DFT results

At the r²SCAN level, TlSn<sub>2</sub>Te<sub>3</sub> (Immm, No. 71) shows a bulk modulus B of 38 GPa.